Calculated properties

Within transition-state theory on optB88-vdW//r²SCAN+rVV10, the reaction Hf(NMe2)4 → Hf(NMe2)3* + NMe2* (Hf(NMe2)4 = tetrakis(dimethylamido)hafnium) at a full inhibitor layer of 1,2-ethanedithiol (bound by ethanedithiol → C2H5S2* + ½ H2; 3.2 per nm²), less one molecule per cell, on bare Ru(0001) (1.57 nm² cell, gas at 10 Pa) (remark: not checked against measurements; an unconfirmed saddle; the inhibitors move aside, over an unknown barrier; the product can fall back, so it assumes a further step that takes 1 s; with estimated vibrations) is found to have a log10 of the net rate per site in s⁻¹, ignoring competing reactions (150 °C) of -11.4, a log10 of the net rate per site in s⁻¹, ignoring competing reactions (250 °C) of -13.1 and a log10 of the net rate per site in s⁻¹, ignoring competing reactions (350 °C) of -14.1.
The reaction C5H7O2* + H2O → Hacac + OH* at a full inhibitor layer of acetylacetone (enol) (bound by Hacac + OH* → C5H7O2* + H2O; 3.3 per nm²) on a-HfO2 slab with 6.7 surface OH per nm² (at a gas pressure of 10 Pa, in a 1.19 nm² simulation cell) was studied in transition-state theory on r²SCAN+rVV10 (remark: this method missed its lab check on layers' densities and losses; a lower path may exist; one patch of a glass that a learned potential made; the saddle may be that of another motion), where its Arrhenius activation energy of the reaction from the adsorbed state (250 °C) equals 2.05 eV, its log10 of the prefactor of the reaction from the adsorbed state in s⁻¹ (250 °C) equals 12.6, its log10 of the rate constant of the reaction from the adsorbed state in s⁻¹ (250 °C) equals -7.1, its log10 of the reverse rate constant in s⁻¹ (250 °C) equals 12.1 and its log10 of the reaction probability per collision (250 °C) equals -15.4.